{"compound": "amorphous form of In₂O₃", "system": "In atom (neighbours O at 2.13, 2.13, 2.13, 2.15 and 2.21 Å; nearest metal In at 3.16 Å; 2.47 Å from the defect) at an O vacancy (charge +2; the missing O was bonded to 3 In; nearest metals In at 2.5 Å, In at 2.9 Å, In at 3.2 Å, In at 3.6 Å and In at 3.8 Å)", "method": "HSE06 ΔSCF on r2SCAN geometries", "remark": "not checked against measurements; a learned potential made the glass; includes a lasting rearrangement of the glass; without the cell's charged background, about 0.2 eV higher per unit of positive charge", "core-level In 3d binding-energy shift (relative to its element's mean in the defect-free film) [eV]": 0.45}
{"compound": "amorphous InGaZnO₄ with a low mass density of 5.24 g cm⁻³", "system": "In atom (neighbours O at 2.10, 2.12, 2.15, 2.23, 2.29 and 2.38 Å; nearest metal Zn at 3.14 Å), defect-free, quenched sample 5", "method": "r2SCAN ΔSCF", "remark": "not checked against measurements; a learned potential made the glass", "core-level In 3d binding-energy shift (relative to its element's mean in the defect-free film) [eV]": -0.09}
{"compound": "amorphous indium gallium zinc oxide with an atomic ratio of In:Ga:Zn = 5:1:3", "system": "metal with a share of the trapped electrons at an O vacancy holding one H (charge -1; with two electrons trapped on metals)", "method": "r2SCAN ΔSCF", "remark": "not checked against measurements; a learned potential made the glass; without the cell's charged background, about 0.2 eV higher per unit of positive charge; most sites may ionize in a larger cell; most sites are probably less stable than at charge +1", "core-level In 3d binding-energy shift (relative to its element's mean in the defect-free film, mean over 10 sites where that is In) [eV]": -0.39, "core-level In 3d binding-energy shift (relative to its element's mean in the defect-free film, lowest of 10 sites where that is In) [eV]": -0.66, "core-level In 3d binding-energy shift (relative to its element's mean in the defect-free film, highest of 10 sites where that is In) [eV]": -0.10, "core-level In 3d binding-energy shift (relative to its element's mean in the defect-free film, mean over the 3 sites where it's bonded to 4 O) [eV]": -0.41, "core-level In 3d binding-energy shift (relative to its element's mean in the defect-free film, mean over the 4 sites where it's bonded to 5 O) [eV]": -0.43}
{"compound": "amorphous indium gallium zinc oxide with an atomic ratio of In:Ga:Zn = 4:1:1", "system": "In atom (neighbours O at 2.05, 2.05, 2.23 and 2.32 Å; H at 1.86 Å; nearest metal In at 3.14 Å; 1.86 Å from the defect) at an O vacancy holding two H (charge +2; as one H on metal and a hydroxyl; the missing O was bonded to 4 In; nearest metals In at 2.1 Å, In at 2.2 Å, In at 2.3 Å, In at 2.7 Å and In at 3.6 Å)", "method": "LAK ΔSCF on r2SCAN geometries", "remark": "not checked against measurements; a learned potential made the glass; includes a lasting rearrangement of the glass; without the cell's charged background, about 0.2 eV higher per unit of positive charge", "core-level In 3d binding-energy shift (relative to its element's mean in the defect-free film) [eV]": 0.47}
{"compound": "amorphous In-Zn oxide (In:Zn = 1:2)", "system": "In atom (with a share of the trapped electrons; neighbours O at 2.14, 2.15 and 2.17 Å; nearest metal Zn at 2.63 Å; 1.3 Å from the defect) at an O vacancy (charge 0; the missing O was bonded to 1 In and 3 Zn; nearest metals In at 1.3 Å, Zn at 1.7 Å, Zn at 2.4 Å, Zn at 2.6 Å and Zn at 3.5 Å)", "method": "r2SCAN ΔSCF", "remark": "not checked against measurements; a learned potential made the glass", "core-level In 3d binding-energy shift (relative to its element's mean in the defect-free film) [eV]": 0.26}
{"compound": "amorphous indium gallium zinc oxide with an atomic ratio of In:Ga:Zn = 2:1:1", "system": "In atom (neighbours O at 2.14, 2.17, 2.22, 2.26 and 2.31 Å; H at 1.97 Å; nearest metal Zn at 3.02 Å; 1.97 Å from the defect) at an O vacancy holding one H (charge +1; as H on metal; the missing O was bonded to 2 In, 1 Ga and 1 Zn; nearest metals In at 2.1 Å, Zn at 2.2 Å, In at 2.2 Å, Ga at 2.5 Å and Zn at 3.0 Å)", "method": "LAK ΔSCF on r2SCAN geometries", "remark": "not checked against measurements; a learned potential made the glass; without the cell's charged background, about 0.2 eV higher per unit of positive charge", "core-level In 3d binding-energy shift (relative to its element's mean in the defect-free film) [eV]": 0.28}
{"compound": "amorphous indium-gallium oxide (3:1 In:Ga)", "system": "In atom (with a share of the trapped electrons; neighbours O at 2.05, 2.19, 2.28 and 2.57 Å; nearest metal Ga at 2.56 Å; 3.24 Å from the defect) at interstitial H (charge -1; as a hydroxyl; nearest metals In at 2.7 Å, In at 2.7 Å, In at 2.7 Å, Ga at 2.8 Å and In at 3.2 Å)", "method": "LAK ΔSCF on r2SCAN geometries", "remark": "not checked against measurements; a learned potential made the glass; metals trap two of the electrons, and in HSE06 such forms are almost never as stable as charge +1; includes a lasting rearrangement of the glass; without the cell's charged background, about 0.2 eV higher per unit of positive charge", "core-level In 3d binding-energy shift (relative to its element's mean in the defect-free film) [eV]": -0.33}